Computed values

Formula; Space group; Theory; Surface energy [J/m²]
Ba5Ag2(TeO6)(PO4)2(0001) slab; R-3m; r2SCAN meta-GGA; 0.59